Calculations on KAsO2 (Pbcm) with HSE06 yield a theoretical least direct gap of 5.21 eV.

Calculations on potassium niobate (KNbO3) (R3) with HSE06 yield a theoretical least direct gap of 5.04 eV.

Calculations on KMgP (P4/nmm) with HSE06 yield a theoretical least direct gap of 2.54 eV, a density of 2.10 g/cm³ and an energy above competing phases of -164 meV/atom.

Calculations on TlPbSeBr (P4/mmm) with HSE06 yield a theoretical least direct gap of 0.45 eV.

Calculations on Rb2HfI4Br2 (I4/mmm) with HSE06 yield a theoretical least direct gap of 3.14 eV.

Calculations on CsAgTe (Cmce) with r2SCAN+rVV10 yield a theoretical least direct gap of 1.15 eV.

With HSE06, we obtain for cubic double perovskite Ba2YBiO6 a theoretical least direct gap of 4.05 eV, a density of 7.04 g/cm³ and an energy above competing phases of 7 meV/atom.

Calculations on Tl2BaTe4 (I422) with HSE06 yield a theoretical least direct gap of 0.83 eV.